r2SCAN meta-GGA gives YPt2Ge2 (P4/nmm, #129) (remark: In frozen waves, with the same functional and other k-points, the mode nearest to the one at 153 cm⁻¹ lies at 163, so that frequency is doubtful) a linear strain along a (%) per 1% increase in volume of 0.42 and a per cent change in c-axis length for a unit-cell volume change of 1 per cent of 0.15.
HSE06 + spin-orbit coupling gives electrons in Y2Be2GeO7 (P-421m) a thermopower at 900 K for a doping level of 1e+18 cm⁻³ of -552 μV K⁻¹, a thermopower at 900 K for a doping level of 1e+19 cm⁻³ of -355 μV K⁻¹ and a thermopower at 900 K for a doping level of 1e+20 cm⁻³ of -170 μV K⁻¹.
r2SCAN meta-GGA predicts that Ag3Sc3HfS8 (C2/m, #12) has an enthalpy of formation of -1.48 eV/atom.
r2SCAN meta-GGA predicts that MgCdGe2P4 (I-4, #82) has an rms thermal displacement of Mg atoms parallel to c at 298 K of 0.115 Å, an rms displacement of Mg perpendicular to c at 298 K of 0.104 Å, an rms thermal displacement of Cd atoms parallel to c at 298 K of 0.117 Å, an rms displacement of Cd perpendicular to c at 298 K of 0.108 Å, an rms thermal displacement of Ge atoms parallel to c at 298 K of 0.084 Å and an rms displacement of Ge perpendicular to c at 298 K of 0.087 Å.
r2SCAN+U predicts that BaNi(SeO3)2 (C2/c, #15) (evaluated at temperature T = 300 K) has a v_median of heat carriers along the axis of smallest κ of 1.3 km/s and a τ_median of heat carriers along the axis of smallest κ of 4.3 ps.
HSE06 hybrid DFT gives La2FeSbO7 (Imma, #74) a high-frequency dielectric constant of 4.37, a refr. index of 2.09, a double refraction of 0.081, a R (below E_g) of 0.125 and a clamped-ion polarisability of 18.7 Å³ per formula unit.
HSE06 + spin-orbit coupling gives holes in LiLaP4O12 (C2/c) (remark: The holes are so heavy that they may hop rather than move in bands, which the calculation assumes) a thermopower at 900 K for a doping level of 1e+18 cm⁻³ of 897 μV K⁻¹, a thermopower at 900 K for a doping level of 1e+19 cm⁻³ of 699 μV K⁻¹, a thermopower at 900 K for a doping level of 1e+20 cm⁻³ of 500 μV K⁻¹ and a thermopower at 900 K for a doping level of 1e+21 cm⁻³ of 301 μV K⁻¹.
r2SCAN+U predicts that LaCoSeO6 (P312) (at 600 K) has a phonon frequency below which 50% of the heat is carried for a grain size of 100 nm of 97 1/cm and a phonon frequency below which 90% of the heat is carried for a grain size of 100 nm of 363 1/cm.